Computed values

Crystal & Space group & Case & Functional & Remark & Result \\
\hline
Pd2CoSn4 & C2/m & -3% biaxial strain in the (001) plane & PET-MAD-S 1.6 (machine-learned potential) & - & elastic strain energy 15.12 meV/atom; half-trace of the in-plane stress tensor (compression negative) -4.315 GPa \\
SnGeSeTe & R3m, no. 160 & (10-10) biaxial strain, ε = +1% & DFT-PBEsol & - & elastic strain energy 1.227 meV/atom; half-trace of the in-plane stress tensor (compression negative) 0.764 GPa \\
Al$_{2}$GaP$_{2}$As & I4mm, no. 107 & (110) biaxial strain, ε = +0.5% & PET-OMAD-S (machine-learned potential) & - & elastic strain energy 0.558 meV/atom; half-trace of the in-plane stress tensor (compression negative) 1.038 GPa \\
Y3Sc3RhPbSi & P-6 & -2.4% biaxial strain in the (0001) plane & DFT-r2SCAN & - & elastic strain energy 9.408 meV/atom; half-trace of the in-plane stress tensor (compression negative) -2.473 GPa \\
Cu$_{4}$Zn$_{5}$ intermetallic & I4/mmm, no. 139 & (001) biaxial strain, ε = +1% & DFT-PBEsol & doubtful & elastic strain energy 0.367 meV/atom \\
Pb$_{3}$Be$_{3}$S$_{2}$Se$_{4}$ & Cm, no. 8 & under uniaxial strain of +1.5% in the [010] direction & PBEsol+D3(BJ) & - & elastic strain energy 1.016 meV/atom; uniaxial stress σ (positive in tension) 0.950 GPa \\
IrIn$_{2}$ intermetallic & Fddd, no. 70 & (001) biaxial strain, ε = -3% & PET-MAD-S 1.6 (machine-learned potential) & - & elastic strain energy 23.54 meV/atom; half-trace of the in-plane stress tensor (compression negative) -6.414 GPa \\
CuAu-ordered Ga$_{2}$PAs & P-4m2, no. 115 & (001)-plane biaxial strain: +2%, cell clamped out of plane & DFT (LDA) & - & elastic strain energy 9.279 meV/atom; half-trace of the in-plane stress tensor (compression negative) 3.363 GPa \\